Computed values

* (11-20)-oriented Al1 In1 N3 Y1 surface (space group P3m1), 9.7 Å thick layer: rVV10 (remark: doubtful: it includes the strain energy of another functional's geometry) surface energy γ 1.61 J m-2
* Cd2Zn3Se2Te3 (space group R3m), (11-20) surface, 8.7 Å film: PBE surface energy γ 0.18 J m-2
* stishovite (silicon dioxide), (100)-oriented surface, 6.3 Å thick layer: r2SCAN surface energy γ 1.37 J m-2 [observed: SiO2 (amorphous): mean surface energy 0.27 J/m² (surface enthalpy)]
* (111)-oriented fluorite-type nickel disilicide surface, 9.3 Å thick layer: RPBE (remark: doubtful: it includes the strain energy of another functional's geometry) surface energy γ 0.96 J m-2
* Li3Ga2 (space group R-3m), (0001) surface, 4.6 Å film: LDA (remark: doubtful: it includes the strain energy of another functional's geometry) surface energy γ 0.91 J m-2
* (11-20)-oriented N1 Na1 Sn1 surface (space group P6_3mc), 8.3 Å thick layer: LDA (remark: doubtful: it includes the strain energy of another functional's geometry) surface energy γ 0.96 J m-2
* (11-20)-oriented h-magnesia surface, 7.0 Å thick layer: PBE surface energy γ 1.16 J m-2 [observed: MgO (Fm-3m): mean surface energy 1.04 J/m² (powder, heat of solution)]
* (100)-oriented Li2 Mg1 surface (space group Cmcm), 7.3 Å thick layer: PBEsol (remark: doubtful: it includes the strain energy of another functional's geometry) surface energy γ 0.64 J m-2
* YbTe (ytterbium monotelluride) (space group Fm-3m), (001)-oriented surface, 6.2 Å thick layer: PBEsol surface energy γ 0.42 J m-2
* BaHg (space group Pm-3m), (110) surface, 14.4 Å film: PBE (remark: doubtful: it includes the strain energy of another functional's geometry) surface energy γ 0.40 J m-2
* (001)-oriented Co2 Fe2 Mn1 surface (space group C2/m), 13.6 Å thick layer: PET-OMat-S (machine-learned potential) surface energy γ 2.74 J m-2
* (11-20)-oriented B1 Ga1 Sb2 surface (space group R3m), 8.1 Å thick layer: MACE-MPA-0 (machine-learned potential) surface energy γ 0.32 J m-2
* (100)-oriented Ag1 Te2 Y1 surface (space group P-42_1m), 3.5 Å thick layer: PBEsol surface energy γ 0.63 J m-2
* Hg3SeTe2 (space group I-4m2), (100) surface, 6.8 Å film: PBEsol surface energy γ 0.20 J m-2
* (010)-oriented Co1 P1 Re1 surface (space group Pnma), 5.7 Å thick layer: LDA (remark: doubtful: it includes the strain energy of another functional's geometry) surface energy γ 3.00 J m-2
* (11-20)-oriented Al1 Ga3 In1 P5 surface (space group R3m), 7.8 Å thick layer: PET-OMAD-S (machine-learned potential) surface energy γ 0.82 J m-2
* ReSTe (space group F-43m), (001) surface, 10.0 Å film: PBEsol surface energy γ 0.65 J m-2
* CsPbBr3 (space group I4/mcm), (100) surface, 4.0 Å film: LDA surface energy γ 0.27 J m-2
* (110)-oriented Ca1 Cd2 La1 surface (space group Fm-3m), 8.1 Å thick layer: PET-OMAD-S (machine-learned potential) surface energy γ 0.65 J m-2
* (001)-oriented Pb3 Se2 Te1 surface (space group Immm), 19.8 Å thick layer: LAK (remark: doubtful: it includes the strain energy of another functional's geometry) surface energy γ 0.34 J m-2
* (110)-oriented ordered Zr0.5Ti0.5Si2 surface (space group F222), 8.6 Å thick layer: PBEsol (remark: doubtful: it includes the strain energy of another functional's geometry) surface energy γ 2.22 J m-2
* (101)-oriented Co1 Sc2 surface (space group I4/mcm), 6.3 Å thick layer: PBE surface energy γ 1.32 J m-2
* (001)-oriented FeSi-type ZrSb surface, 5.6 Å thick layer: PBEsol surface energy γ 0.72 J m-2
* (001)-oriented Ge1 Mo1 Si1 surface (space group Cmcm), 11.6 Å thick layer: WC (remark: doubtful: it includes the strain energy of another functional's geometry) surface energy γ 2.11 J m-2
* (10-10)-oriented Cd3 Hg3 S3 Se2 Te1 surface (space group P31m), 19.3 Å thick layer: PBE (remark: doubtful: it includes the strain energy of another functional's geometry) surface energy γ 0.16 J m-2
* (010)-oriented Rh2O3(II)-type indium sesquioxide surface, 5.5 Å thick layer: PBEsol surface energy γ 1.35 J m-2
* (010)-oriented Fe1 La2 O2 S2 surface (space group C2/m), 5.8 Å thick layer: PET-OMat-S (machine-learned potential) surface energy γ 0.93 J m-2
* wurtzite AlN (space group P63mc), (10-10) surface, 5.4 Å film: PBEsol+D3(BJ) (remark: doubtful: it includes the strain energy of another functional's geometry) surface energy γ 2.80 J m-2
* (110)-oriented tetragonal NiZn surface, 9.4 Å thick layer: PBEsol surface energy γ 1.93 J m-2
* GeSiO4 (space group Cmmm), (010) surface, 15.3 Å film: PBEsol surface energy γ 1.17 J m-2
* (11-20)-oriented ordered Ca0.5Sr0.5F2 surface (space group R-3m), 5.9 Å thick layer: PBEsol surface energy γ 0.61 J m-2
* (010)-oriented Cu2 K1 O4 Rb1 surface (space group Amm2), 11.7 Å thick layer: MACE-MPA-0+D3(BJ) (machine-learned potential) surface energy γ 0.41 J m-2